Formula	Space group	Case	Theory	Remark	E_f [eV]
V3Co13	Amm2	neutral Co-on-V antisite (next to 10 Co and 2 V), 32-atom cell, V-rich	r²SCAN	doubtful	-0.35
monoclinic Li2MnF5	#15	neutral lithium self-interstitial (Li_i), 32 atoms per supercell, pure elements as reference	GGA-PBEsol	-	-2.31
CoPdSi	P4/nmm	neutral Si-on-Pd antisite, 24-atom cell, from the pure elements	r2SCAN+rVV10	-	1.21
tetragonal Cr2Pd9Sb	#123	neutral palladium monovacancy (V_Pd) (site 2 of 4), 24 atoms per supercell, pure elements as reference	r²SCAN	-	1.45
triclinic ScSb3Se6	#1	neutral selenium monovacancy (V_Se) (site 2 of 6), 30 atoms per supercell, pure elements as reference	optB86b-vdW	doubtful: it includes the strain energy of another functional's geometry	1.94
MgYAgCu	F-43m	neutral Mg vacancy, 32-atom cell, from the pure elements	DFT-LDA	doubtful: it includes the strain energy of another functional's geometry	2.40
tetragonal Ti2TaSn	#123	neutral titanium monovacancy (V_Ti), 32 atoms per supercell, pure elements as reference	SevenNet-0 (machine-learned potential)	-	1.56
trigonal La9In3O2	#164	neutral oxygen monovacancy (V_O), 28 atoms per supercell, pure elements as reference	r²SCAN	-	6.47
hexagonal Hf2Pt3Ni3	#194	neutral nickel monovacancy (V_Ni), 48 atoms per supercell, pure elements as reference	SevenNet-0 (machine-learned potential)	-	1.07
michenerite (PdBiTe)	-	neutral tellurium monovacancy (V_Te), 24 atoms per supercell, pure elements as reference	SCAN+rVV10	doubtful: it includes the strain energy of another functional's geometry	2.20
tetragonal TiCo4Al5	#123	neutral antisite titanium on the cobalt sublattice (Ti_Co) (site 2 of 2), 40 atoms per supercell, pure elements as reference	SevenNet-l3i5 (machine-learned potential)	-	1.39
tetragonal PdCuZn2	#123	neutral palladium monovacancy (V_Pd), 32 atoms per supercell, pure elements as reference	OFR2	doubtful: it includes the strain energy of another functional's geometry	1.60